Calculated properties

Crystal, Method, Distance to the nearest boundary in the phase diagram [eV]
Sb in Ge(001) at +1% strain under F at Δμ = −0.04 eV, VASP (PBE), 0.015